{"compound": "Ca1 N4 Np1 Sr2", "space_group": "Fmm2", "method": "r²SCAN", "enthalpy of formation [eV atom⁻¹]": -1.23}